[r2SCAN+rVV10] BaY2Te4 in Pnma, no. 62: Fröhlich coupling α of the electrons = 1.20, binding of the electrons' large polaron = 25.7 meV, Fröhlich coupling α of the holes = 1.38, binding of the holes' large polaron = 30.5 meV, mean energy of the longitudinal polar phonons = 21 meV, static permittivity behind the polarons = 15.1